α-cristobalite SiO₂(101) with a single-silanol density of 4.9 nm⁻², band of the C-H stretch of CH bonded to two O (one mode per cell) at the reacting site after the step O-HfCl3* + HCOOH → O-HfCl2(O2CH)* + HCl (earlier: HfCl4 binds at O-H and loses Cl as HCl), 1.6 nm² cell by DFT-PBEsol (remark: another conformer than in r2SCAN+rVV10; the product may have lower forms) → bond length averaged over the stretching bonds 1.108 Å